## MgF2(110) facet, reaction Mg* + 2 F* + CH3OH(g) → Mg vacancy + MgF(OCH3)(g) + HF(g) at a top Mg atom (originally bonded to 5 F), periodic surface cell, 1.58 nm² in area
RPBE//r2SCAN+rVV10 results
remark: r2SCAN+rVV10 missed its lab check on which materials etch
overall energy of reaction per atom etched: 5.08 eV

## amorphous indium zinc oxide (1:1 In:Zn) with one O replaced by N, O site, d(O–In) = 2.08, 2.09, 2.26, 2.33 Å in the pristine structure
HISS results
remark: a learned potential made the glass; not checked against measurements, and a related check on crystals missed; a single hole may be bound too weakly; one site in one model; includes a lasting rearrangement of the glass
E_CBM - E(0/-): 0.88 eV
E(0/-) - E_VBM: 1.97 eV

## TiN(100) (clean surface), reaction MeSO3H → CH3SO2* + HO* (MeSO3H = methanesulfonic acid), 1.16 nm² of surface per supercell
rev-vdW-DF2//r2SCAN+rVV10 results
remark: not checked against measurements
adsorbed-product state energy with respect to the isolated reactants: -3.73 eV

## amorphous InGaO_x (In/Ga = 2/1), O atom (bonded to 1 In and 2 Ga; 3.93 Å from the defect) at interstitial H (charge -1; as a hydroxyl; nearest metals In at 2.4 Å, In at 2.5 Å, In at 2.6 Å, Ga at 2.8 Å and In at 3.1 Å)
r²SCAN results
remark: such values missed their lab check; a learned potential made the glass; the structure isn't a minimum in HSE06; it may ionize in a larger cell; metals trap two of the electrons, and in HSE06 such forms are almost never as stable as charge +1
nuclear quadrupole coupling constant C_Q of ¹⁷O: 4.12 MHz
quadrupolar asymmetry parameter η_Q: 0.41

## RuO3(OH)(a) → RuO4(a) + H(a) on the Ru(10-11) facet
rev-vdW-DF2 results
remark: this method puts whole depositions too far uphill; a bond is so stretched that an adsorbate may be little more than its pieces
reaction energy with each species adsorbed separately: -0.20 eV

## gaseous Co(iPr-amd)⁻, quartet, anion of: (N,N'-diisopropylacetamidinato)cobalt
r2SCAN-D4//ωB97X-D3(BJ) results
remark: the doublet is spin-contaminated, so the true gap may differ much; a ground state's spin is unsure
ΔE_el(quartet → doublet): 0.34 eV

## gas-phase dissociative electron attachment e⁻ + HfF(NMe2)3 → HfF(NMe2)2⁻ + NMe2
PBE0-D3(BJ)//ωB97X-D3(BJ) results
remark: not checked against measurements
thermochemical onset at 0 K: 3.62 eV

## gaseous As(NCO)3, name: tris(isocyanato)arsine
binary-encounter-Bethe (BEB) theory on Hartree-Fock orbitals with an ωB97M-V threshold results
remark: not checked against measurements
total electron ionization cross section at 12 eV: 0.148 Å²
total electron ionization cross section at 15 eV: 0.965 Å²
total electron ionization cross section at 20 eV: 3.08 Å²
total electron ionization cross section at 30 eV: 7.64 Å²
total electron ionization cross section at 50 eV: 12.2 Å²
total electron ionization cross section at 70 eV: 13.8 Å²